compound, system, theory, remark, result
"Si0.5Ge0.5(100)-(2×1), with one Cl on each dimer atom", "surface Si atom (bonded to Cl, Ge and Si, and to O of the adsorbate; 2.3 Å below the adsorbate-free surface's top heavy atom) beside intact adsorbed O2, coverage 0.82 per nm²", PBEsol ΔSCF on r2SCAN+rVV10 geometries, "one random arrangement of the alloy; at best metastable, as a reacted form is lower; a bond of the surface opens", binding energy Eb of the silicon 2p3/2 level with respect to the vacuum level of the surface without adsorbates (calibrated to one measured line) 106.78 eV; Si 2p3/2 relative binding energy (substrate line set to zero) 1.42 eV
bare (1̄11) surface of monoclinic ZrO₂, "Si atom (in C2H6ClSi; bonded to 2 C and Cl, and to O of the surface) of reacted SiMe2Cl2 (split into C2H6ClSi (on O and Zr) and Cl (on Zr)), coverage = 0.75/nm2", r2SCAN ΔSCF on r2SCAN+rVV10 geometries, "its lab check passed, but had no case like this; other products may be lower", binding energy Eb of the silicon 2p3/2 level with respect to the vacuum level of the surface without adsorbates (calibrated to one measured line) 106.99 eV
"dehydrated amorphous SiO₂ with strained, exposed Si sites and 1.4 free OH/nm²", "surface Si atom (bonded to 4 O, and to N of the adsorbate; 1.0 Å below the adsorbate-free surface's top heavy atom) beside intact adsorbed ZrCp(NMe2)3, coverage = 0.69/nm2", PBEsol ΔSCF on r2SCAN+rVV10 geometries, "its lab check passed, but had no case like this; one small patch, and a learned potential made the glass; the surface is metastable, as it has a lower form; partly dissociated, with a bond stretched by over 18%; at best metastable, as a reacted form is lower", binding energy Eb of the silicon 2p3/2 level with respect to the vacuum level of the surface without adsorbates (calibrated to one measured line) 108.26 eV; Si 2p3/2 relative binding energy (substrate line set to zero) -0.31 eV
bare InP(110), "Si atom (in Cl2HSi; bonded to H and 2 Cl, and to P of the surface) of reacted SiHCl3 (split into Cl2HSi (on P) and Cl (on In)), coverage 0.68 per nm²", HSE06 ΔSCF on r2SCAN+rVV10 geometries, "its lab check passed, but had no case like this; other products may be lower", binding energy Eb of the silicon 2p3/2 level with respect to the vacuum level of the surface without adsorbates (calibrated to one measured line) 107.34 eV
bare β-Si3N4(0001), "Si atom (bonded to 3 H and N) of intact adsorbed SiH3(NiPr2), coverage 0.67 per nm²", PBEsol ΔSCF on r2SCAN+rVV10 geometries, "its lab check passed, but had no case like this; the surface is metastable, as it has a lower form; at best metastable, as a reacted form is lower", binding energy Eb of the silicon 2p3/2 level with respect to the vacuum level of the surface without adsorbates (calibrated to one measured line) 107.47 eV; Si 2p3/2 relative binding energy (substrate line set to zero) 0.75 eV
uncovered (111) face of CoSi₂ with a terminal silicon–cobalt–silicon trilayer, "surface Si atom (bonded to 3 Co and 3 Si, and to N of the adsorbate; 0.1 Å below the adsorbate-free surface's top heavy atom) beside intact adsorbed benzotriazole, coverage = 0.91/nm2", r2SCAN ΔSCF on r2SCAN+rVV10 geometries, "its lab check passed, but had no case like this", "Si 2p3/2 core-level binding energy (CLBE, Fermi-level reference, aligned to one measured peak) 99.71 eV; Si 2p3/2 relative binding energy (substrate line set to zero) 0.32 eV; initial-state term of ΔEB(Si 2p3/2) relative to the substrate line 0.30 eV; final-state contribution to the Si 2p3/2 core-level shift relative to the substrate peak 0.02 eV"
"bare θ-TaN(0001), ending in Ta", "Si atom (in C4H12NSi; bonded to N and 2 C, and to 2 Ta of the surface) of reacted SiMe2(NMe2)2 (split into C4H12NSi (on Ta) and C2H6N (on Ta)), coverage 1.12 per nm²", RPBE ΔSCF on r2SCAN+rVV10 geometries, "its lab check passed, but had no case like this; the surface is metastable, as it has a lower form; other products may be lower", "Si 2p3/2 core-level binding energy (CLBE, Fermi-level reference, aligned to one measured peak) 100.24 eV"
bare C54-TiSi2(001), "surface Si atom (bonded to 2 Si and 4 Ti, and to Si of the adsorbate; 0.1 Å below the adsorbate-free surface's top heavy atom; one of 2 alike) beside reacted SiBr4 (split into Br2Si (on Si and Ti) and 2 × Br (on Ti)), coverage 0.64 per nm²", PBEsol ΔSCF on r2SCAN+rVV10 geometries, "its lab check passed, but had no case like this; the thin slab distorts; the surface is metastable, as it has a lower form; other products may be lower", "Si 2p3/2 core-level binding energy (CLBE, Fermi-level reference, aligned to one measured peak) 99.27 eV; Si 2p3/2 relative binding energy (substrate line set to zero) 0.12 eV"
"bare Si(100), with buckled dimers (p(2×2))", "surface Si atom (bonded to 3 Si, and to Cl of the adsorbate; 0.3 Å below the adsorbate-free surface's top heavy atom; one of 3 alike) beside reacted MoCl5 (split into Cl3Mo (on Si) and 2 × Cl (on Si)), coverage 0.85 per nm²", PBEsol ΔSCF on r2SCAN+rVV10 geometries, "its lab check passed, but had no case like this; other products may be lower", binding energy Eb of the silicon 2p3/2 level with respect to the vacuum level of the surface without adsorbates (calibrated to one measured line) 105.15 eV; Si 2p3/2 relative binding energy (substrate line set to zero) 0.81 eV
bare Pnma-NiSi(010) (shortest cell edge along b), "surface Si atom (bonded to 4 Ni and Si, and to Si of the adsorbate; 0.1 Å above the adsorbate-free surface's top heavy atom; one of 2 alike) beside intact adsorbed SiCl2, coverage = 0.89/nm2", r2SCAN ΔSCF on r2SCAN+rVV10 geometries, "its lab check passed, but had no case like this; the thin slab distorts; the surface is metastable, as it has a lower form; at best metastable, as a reacted form is lower", "Si 2p3/2 core-level binding energy (CLBE, Fermi-level reference, aligned to one measured peak) 99.04 eV; Si 2p3/2 relative binding energy (substrate line set to zero) -0.52 eV; initial-state term of ΔEB(Si 2p3/2) relative to the substrate line -0.46 eV; final-state contribution to the Si 2p3/2 core-level shift relative to the substrate peak -0.06 eV"
uncovered (110) face of tantalum, "Si atom (bonded to 4 Ta of the surface) of reacted Si2Cl6 (split into ClSi (on Ta), 5 × Cl (on Ta) and Si (on Ta)), coverage = 0.81/nm2", RPBE ΔSCF on r2SCAN+rVV10 geometries, "its lab check passed, but had no case like this; other products may be lower", "Si 2p3/2 core-level binding energy (CLBE, Fermi-level reference, aligned to one measured peak) 97.92 eV"
"a-Si₂N₂O terminated by NH₂ (1.7 nm⁻²), OH (3.4 nm⁻²) and NH (3.4 nm⁻²)", "surface Si atom (bonded to O and 2 N, and to O of the adsorbate; 1.9 Å below the adsorbate-free surface's top heavy atom) beside adsorbed atomic O, coverage = 0.85/nm2", HSE06 ΔSCF on r2SCAN+rVV10 geometries, "its lab check passed, but had no case like this; one small patch, and a learned potential made the glass; the surface is metastable, as it has a lower form; a bond of the surface opens", binding energy Eb of the silicon 2p3/2 level with respect to the vacuum level of the surface without adsorbates (calibrated to one measured line) 106.97 eV; Si 2p3/2 relative binding energy (substrate line set to zero) 0.27 eV